When P trapped at a vacancy of Si in TiSi in Pnma (phosphorus with 2 Si and 7 Ti in its coordination shell) is calculated with r²SCAN+rVV10 on rescaled r²SCAN geometries (remark: not checked against measurements), the E_b of interstitial P to the vacancy (no ZPE, E_b > 0 for attraction) is 6.49 eV and the vacancy trap binding energy for the phosphorus interstitial (attraction positive, r2SCAN ZPVE included) is 6.50 eV. We ran PBEsol on rescaled r²SCAN geometries on P trapped at a vacancy of Si in WSi2 in I4/mmm (phosphorus with 5 W and 9 Si in its coordination shell) (remark: not checked against measurements) and found that its E_b of interstitial P to the vacancy (no ZPE, E_b > 0 for attraction) is 8.22 eV and its vacancy trap binding energy for the phosphorus interstitial (attraction positive, r2SCAN ZPVE included) is 8.24 eV. When P trapped at a vacancy of C in WC in P-6m2 (phosphorus with 6 W and 8 C in its coordination shell) is calculated with r²SCAN+rVV10 on rescaled r²SCAN geometries (remark: not checked against measurements; the small cell strains the interstitial, raising its energy), the E_b of interstitial P to the vacancy (no ZPE, E_b > 0 for attraction) is 7.55 eV and the vacancy trap binding energy for the phosphorus interstitial (attraction positive, r2SCAN ZPVE included) is 7.55 eV.